{"formula": "monoclinic HgK2SiTe6Zn2", "sg": "C2/c", "xc": "r²SCAN", "atomic volume [Å³/atom]": 34}